Compound, Space group, Theory, Mean atomic volume [Å^3/atom]
MgZn2Te3, P3m1, r²SCAN, 30.2
CuAuLa₂, P4/mmm, HSE06, 26.1